Computed values

When In3PAsSb (Imm2, #44) is calculated with GGA-PBE (remark: doubtful: it includes the strain energy of another functional's geometry), the heat of formation is -0.13 eV/atom.
We ran PET-MAD-S 1.6 (machine-learned potential) on Ti4AlN3 (P63/mmc) and found that its heat of formation is -1.67 eV/atom.
When ZrGeO4 (I-4m2) is calculated with DFT-LDA, the heat of formation is -2.79 eV/atom.
When La5Fe6Co13 (R-3m, #166) is calculated with GGA-PBE, the heat of formation is -0.01 eV/atom.
We ran GGA-PBEsol on ZrSiO4 (P-421m) (remark: doubtful: it includes the strain energy of another functional's geometry) and found that its heat of formation is -2.95 eV/atom. As measured, ZrSiO4 (zircon, I41/amd) has a formation enthalpy of -3.5125 eV/atom.
We ran MS2 on ferroelectric LiNbO3 (R3c, #161) (remark: doubtful: it includes the strain energy of another functional's geometry) and found that its heat of formation is -2.58 eV/atom. As measured, LiNbO3 (R3c) has a formation enthalpy of -1338 kJ/mol.
When Zn4S3Se (Pm, #6) is calculated with GGA-PBEsol, the heat of formation is -0.77 eV/atom.
We ran PET-MAD-S 1.6 (machine-learned potential) on TiMoSi4 (F222, #22) and found that its heat of formation is -0.47 eV/atom.
We ran PBE+D3 on Sr3Ca3Au2Hg2 (Amm2, #38) (remark: doubtful: it includes the strain energy of another functional's geometry) and found that its heat of formation is -0.54 eV/atom.
We ran GGA-PBE on TiNbSi4 (Amm2, #38) and found that its heat of formation is -0.49 eV/atom.
When YPb3 (Pm-3m, #221) is calculated with DFT-LDA, the heat of formation is -0.42 eV/atom. Experiment gives YPb3 (Pm-3m) a formation enthalpy of -112.1 kJ/mol, or -0.2905 eV/atom (direct isoperibol calorimetry).
When ScZnGaO4 (R3m, #160) is calculated with r2SCAN+rVV10 (remark: doubtful: it includes the strain energy of another functional's geometry), the heat of formation is -2.66 eV/atom.
When InAl2P2Sb (P3m1, #156) is calculated with GGA-PBE, the heat of formation is -0.32 eV/atom.
When Eu2AgCuP2 (P-6m2, #187) is calculated with GGA-PBEsol, the heat of formation is -0.88 eV/atom.
We ran SCAN on HfNbW2Si4 (Pmm2) (remark: doubtful: it includes the strain energy of another functional's geometry) and found that its heat of formation is -0.13 eV/atom.
We ran r2SCAN meta-GGA on HfTiC2 (Cm) and found that its heat of formation is -1.06 eV/atom.
When La2Pt2GaAs (Imm2) is calculated with optB88-vdW, the heat of formation is -1.15 eV/atom.
When BiScSb2Te6 (R3m, #160) is calculated with MACE-MPA-0 (machine-learned potential) (remark: doubtful: it includes the strain energy of another functional's geometry), the heat of formation is -0.44 eV/atom.
When Lu2Bi2AsCl (P3m1) is calculated with r2SCAN+D3(BJ), the heat of formation is -0.75 eV/atom.
When MgZn4O5 (Imm2, #44) is calculated with GGA-PBEsol, the heat of formation is -1.73 eV/atom.
We ran GGA-PBE on Ca4ZrO6 (R-3c, #167) (remark: doubtful: it includes the strain energy of another functional's geometry) and found that its heat of formation is -2.98 eV/atom.
When TiMoC2 (R-3m, #166) is calculated with r2SCAN meta-GGA (remark: doubtful: it includes the strain energy of another functional's geometry), the heat of formation is -0.58 eV/atom.
When CuFeCr4S8 (F-43m, #216) is calculated with GGA-PBEsol (remark: not the ground state; doubtful: it includes the strain energy of another functional's geometry), the heat of formation is -0.59 eV/atom.
When Dy2Cr3Fe14P3 (R-3m, #166) is calculated with GGA-PBE, the heat of formation is -0.04 eV/atom.
When CoCu2Al3 (Fmm2, #42) is calculated with GGA-PBE (remark: doubtful: it includes the strain energy of another functional's geometry), the heat of formation is -0.09 eV/atom.
We ran r2SCAN meta-GGA on ScPS4 (I-4, #82) and found that its heat of formation is -0.95 eV/atom.
We ran GGA-PBEsol on PbSn5C6 (P3m1, #156) and found that its heat of formation is 0.86 eV/atom.
When Zr4C3N (Pm-3m, #221) is calculated with GGA-PBEsol, the heat of formation is -1.24 eV/atom.
When Pb2ZrHfO6 (P4/mmm, #123) is calculated with GGA-PBEsol, the heat of formation is -2.55 eV/atom.
We ran PBEsol+D3 on RbSn2Sb3O12 (R-3, #148) (remark: doubtful: it includes the strain energy of another functional's geometry) and found that its heat of formation is -1.26 eV/atom.
We ran PBE+D3(BJ) on YTaCl8 (P2) and found that its heat of formation is -1.77 eV/atom.
When PrCrSb3 (Pbcm) is calculated with GGA-PBE, the heat of formation is -0.46 eV/atom.